Calculated properties

titanium orthosilicate (TiSiO4) [I-4, #82] / MS-B86bl (remark: doubtful) / effective mass of electrons: 3.80 mₑ
Ca4PoTe3 [Pm-3m, #221] / r²SCAN / effective mass of electrons: 0.36 mₑ
In2GaAlSbAs3 [P1, #1] / r²SCAN / effective mass of electrons: 0.05 mₑ
Sr2PtO4 [Cmmm, #65] / r²SCAN / effective mass of electrons: 1.63 mₑ